Computed values

rev-vdW-DF2//r2SCAN+rVV10 run on α-cristobalite SiO2(101) with 4.9 single silanols per nm², reaction O-Hf(NEt2)3* → O-Hf(NEt2)(NEtCHMe)* + HNEt2 (hydrogen transfer between ligands; following O-H* + Hf(NEt2)4 → O-Hf(NEt2)3* + HNEt2; the grafted Hf is bonded to one O and one OH of the surface), 1.63 nm² cell (remark: not checked against measurements; other bonds change too) finished: E_b,rev referenced to the adsorbed products = 0.72 eV, ΔE‡_overall, largest rise from any state to a subsequent one, desorption step included = 1.77 eV
RPBE//r2SCAN+rVV10 run on bare Si(100) with tilted surface dimers in a p(2×2) arrangement, etch step (*Si)2(*SiBr)SiBr → (*Si)2SiBr2 + *Si (Br moving from its neighbour; once the site has reacted with 1 Br2), 1.18 nm^2 surface supercell (remark: r2SCAN+rVV10 missed its lab check on barriers; other bonds change too; the product isn't quite the equation's) finished: backward reaction barrier = 1.37 eV
RPBE//r2SCAN+rVV10 run on β-Si₃N₄(0001) with 6.0 surface NH₂ and 6.0 surface NH species per square nanometre, reaction N-H* + N-Si(SiCl3)Cl2* → (N)2Si(SiCl3)Cl* + HCl (later ligand exchange; following N-H* + Si2Cl6 → N-Si(SiCl3)Cl2* + HCl; the grafted Si is bonded to one NH of the surface; SiCl3 = trichlorosilyl), periodic surface cell, 1.50 nm² (remark: r2SCAN+rVV10 missed its lab check on barriers; may be largely strain; other bonds change too; the saddle may be that of another motion) finished: E_b,rev referenced to the adsorbed products = 0.54 eV, ΔE‡_overall, largest rise from any state to a subsequent one, desorption step included = 1.55 eV
HISS run on a-HfO₂/a-SiO₂ interface with a nearby oxygen vacancy, 2.0 Å into the amorphous HfO2 from interface 1, total charge 0, reaction: among the atoms of the O vacancy + H2, a step that breaks Hf-H, Hf-O, Hf-H, Hf-O, Hf-O and Hf-H and forms Hf-O, Hf-H, Hf-O, Hf-O, Hf-O, Hf-O, Hf-H, Hf-H and O-Si (remark: one path at one site in one model; a more direct path may be much lower; may include a change elsewhere in the stack; not checked against measurements) finished: activation energy for the reverse reaction, E_a,r = 0.53 eV